Calculations on ScAlSF4 [P4/mmm] with DFT (r2SCAN) yield a density of 3.00 g/cm³, an energy above the convex hull of competing phases of 40 meV atom⁻¹ and a cohesive energy of 5.52 eV per atom.